We ran SevenNet-0 (machine-learned potential) on MgSc2SiO6 in R3 and found that its bulk modulus K is 172 GPa.
We ran PET-OMat-S (machine-learned potential) on Al₄BAs₅ in R3m, #160 and found that its bulk modulus K is 72 GPa.
We ran DFT-HSE06 on SrCuSn₂Si in I4mm, #107 and found that its bulk modulus K is 61 GPa.
When Mg₅HgO₆ in P2/m, #10 is calculated with PET-OMat-S (machine-learned potential), the bulk modulus K is 141 GPa.
When TiAgZnAl in F-43m is calculated with SevenNet-l3i5 (machine-learned potential), the bulk modulus K is 100 GPa.
When Sc₃AsS₂Se₄ in Cm, #8 is calculated with MACE-MPA-0+D3(BJ) (machine-learned potential), the bulk modulus K is 46 GPa.
When Li2ZnGeS2Se2 in C2 is calculated with PET-OMAD-S (machine-learned potential), the bulk modulus K is 43 GPa.
When PdIn₂ in I4/mcm, #140 is calculated with PET-OMat-S (machine-learned potential), the bulk modulus K is 73 GPa.
We ran PET-OMat-S (machine-learned potential) on ScNiMg in P6̄2m, #189 and found that its bulk modulus K is 78 GPa.
We ran PET-OMAD-S (machine-learned potential) on InAlS2 in I4/mcm and found that its bulk modulus K is 36 GPa.
We ran DFT-PBEsol on Mo₇Ag in P4/mmm, #123 and found that its bulk modulus K is 254 GPa.
When CoPt₅ in P4/mmm, #123 is calculated with DFT-PBEsol, the bulk modulus K is 275 GPa.
We ran DFT-PBEsol on HfZrGe₂O₈ in Cmmm, #65 and found that its bulk modulus K is 221 GPa.
We ran PET-MAD-S 1.6 (machine-learned potential) on Ta₂PtAg₃ in R3̄m, #166 and found that its bulk modulus K is 184 GPa.
We ran DFT-r2SCAN on Cu3ScIn2O6 in C2/m and found that its bulk modulus K is 141 GPa.
When MnCuGa in P6₃/mmc, #194 is calculated with DFT-PBEsol, the bulk modulus K is 136 GPa.
When YTiNbIr₂ in I4̄m2, #119 is calculated with PET-OMat-S (machine-learned potential), the bulk modulus K is 152 GPa.
When TiCuB in P3̄m1, #164 is calculated with MACE-MPA-0 (machine-learned potential), the bulk modulus K is 142 GPa.
When CaO4Br2 in Ccce is calculated with PBEsol+D3(BJ) (remark: doubtful: it relaxed to a cell whose proportions differ from the given one's by over 8%), the bulk modulus K is 46 GPa.
When ZnAl₂TiO₆ in R3, #146 is calculated with DFT-PBEsol, the bulk modulus K is 214 GPa.
We ran DFT-PBEsol on LaNiSn in P63/mmc and found that its bulk modulus K is 75 GPa.
We ran vdW-DF3-opt1 on LaInF₆ in Fm3̄m, #225 and found that its bulk modulus K is 75 GPa.
We ran MACE-MPA-0+D3(BJ) (machine-learned potential) on Al₂TaNbO₈ in Immm, #71 and found that its bulk modulus K is 211 GPa.
We ran PET-OMat-S (machine-learned potential) on HfRu2Ga in P4/mmm and found that its bulk modulus K is 195 GPa.